DFT results

TiV2C3 (I4/mmm, No. 139); DFT (r2SCAN); cell volume per atom: 9.3 Å³ per atom
MgAgSb(110) (F-43m, No. 216); DFT (r2SCAN); specific surface energy: 0.46 J m-2